Calculated properties

reaction Ni(tmeda)Cl2* → NiCl2* + tmeda* on Ni/Si-terminated NiSi(111), tmeda: tetramethylethylenediamine
functional: harmonic transition-state theory on r2SCAN+rVV10//rev-vdW-DF2
remark: the same calculation in rev-vdW-DF2 missed its lab check on barriers; may be bound too weakly, as this method favours another spin; the path may rise further; it probably has a faster way to split; only an estimate, as no saddle converged
decadic logarithm of the forward rate coefficient in s⁻¹ at 200 °C: 7.9
decadic logarithm of the forward rate coefficient in s⁻¹ at 300 °C: 8.7
decadic logarithm of the forward rate coefficient in s⁻¹ at 400 °C: 9.2
log10 of the reverse reaction rate per site in s⁻¹ at unit coverages and 300 °C: -2.7
base-10 logarithm of the reactive sticking coefficient at 300 °C: 0.0

the aqueous cleavage of the Si-N bond of Si(NH2)3-NH2 (a cluster model of silicon nitride) by H3PO4, 3 further explicit waters, etchant at 1 mol/L, associative path
functional: ωB97M-V/SMD//B3LYP-D4
remark: this method missed its lab check; ωB97M-V's Si-N barriers are far below those from measured etch rates
Gibbs free energy barrier at 25 °C (largest rise from the reactants or any preceding minimum): 41.2 kJ mol⁻¹
log10 of the pseudo-first-order Eyring rate constant per bond in s⁻¹ at 25 °C and 1 mol/L etchant: 5.6

amorphous In-Ga-Zn oxide (In:Ga:Zn = 3:1:2), O atom (bonded to 2 In and 1 Ga; to 3 In and 1 Ga without the defect; 1.92 Å from the defect) at an O vacancy (charge +2; the missing O was bonded to 2 In, 1 Ga and 1 Zn; nearest metals In at 2.1 Å, In at 2.3 Å, Ga at 2.4 Å, Zn at 2.9 Å and Ga at 3.3 Å)
functional: LAK on r2SCAN geometries
remark: such values missed their lab check; a learned potential made the glass; includes a lasting rearrangement of the glass
¹⁷O C_Q: 3.76 MHz

wurtzite ZnO with 75% Mg on the cation sublattice, cell and ions relaxed to zero stress, single Mg36Zn12O48 SQS cell
functional: DFT (PBEsol)
remark: not checked against measurements
longitudinal acoustic velocity along c (open circuit): 7.28 km/s

diamond cubic Si [Fd-3m], vacancy of Si next to interstitial H, in its lowest form at each charge
functional: HSE06 hybrid DFT
E(+/0) - E_VBM: 0.19 eV
dε(+1/0)/dP, referenced to the VBM: -39 meV/GPa
∂(E_CBM − ε(+1/0))/∂P: 21 meV/GPa

In-doped Pbcn HfO2 (6.25 cat.% In) with compensating O vacancies on 1.56% of O sites, cell and ions relaxed to zero stress, single Hf30In2O63 SQS cell
functional: r2SCAN+rVV10
ECN(In): 5.4
average bond length lav of In: 2.132 Å
ECN(Hf): 5.8
average bond length lav of Hf: 2.078 Å
ECN(O): 2.9
average bond length lav of O: 2.081 Å

thermal atomic layer deposition of iridium on the Ir(111) surface from IrCp(C2H4)2 followed by CH3CH2I and then H2, doses: 10 Pa for 2 s then 100 Pa for 10 s then 100 Pa for 10 s, with 5 s purges
functional: a mean-field microkinetic model on rev-vdW-DF2 (worse than guessing on published processes)
remark: this model missed its lab check; the model has no sink for the precursor's carbon, so any that stays limits growth; by-products leave only because the model's crowding weakens their binding; self-limited growth, with solid C favoured
net growth per cycle (GPC) of Ir at 400 °C: 1.4 atoms/nm²

Ca-doped polar orthorhombic Hf0.5Zr0.5O2 (Pca2₁) with Ca on 3.12% of cation sites and charge-compensating vacancies on 1.56% of O sites, (111) film, -3% biaxial strain, Zr16Hf15CaO63 SQS cell, single domain, axis 1 = long axis, axis 3 ∥ P (fluorite reference)
functional: r2SCAN meta-GGA
remark: not checked against measurements
C44: 86 GPa
C55: 84 GPa
C66: 120 GPa

gas-phase dissociative ionization e⁻ + P(OEt)2 → P(OEt)⁺ + OEt + 2 e⁻
functional: PBE0-D3(BJ)//ωB97X-D3(BJ)
remark: not checked against measurements; a structure keeps a stray imaginary mode
0 K thermochemical threshold energy: 11.22 eV

InGaZnO4 [P2/m], Sn on In's site next to Zn on Ga's site, Ga and Zn ordered in rows, charge +1, spin 1/2, on the In site with 6 O at a mean 2.19 Å, about Cs symmetry, nucleus: Zn with 4 O at 1.97 Å, part of the defect, 2.52 Å from the atom with the most spin
functional: HSE06 hybrid DFT
remark: the isotropic part lacks core polarization
⁶⁷Zn isotropic hyperfine interaction A_iso: -19.1 MHz
⁶⁷Zn anisotropic hyperfine constant b (A∥ = a + 2b): 2.04 MHz

gaseous GaH3(NMe3), name: trihydrido(trimethylamine)gallium
functional: B2GP-PLYP-D3(BJ)//ωB97X-D3(BJ)
remark: not checked against measurements; the ion is at best metastable
vertical detachment energy (VDE) of the anion as a loosely bound fragment complex: 0.97 eV

reaction Ta(N(CH3)2)5* → Ta(N(CH3)2)4* + N(CH3)2* on N-terminated ε-TaN(10-11)
functional: harmonic transition-state theory on r2SCAN+rVV10//rev-vdW-DF2
remark: the same calculation in rev-vdW-DF2 missed its lab check on barriers; no saddle, as the path falls straight to the products
log10 of the reverse reaction rate per site in s⁻¹ at unit coverages and 300 °C: -9.8
base-10 logarithm of the reactive sticking coefficient at 300 °C: 0.0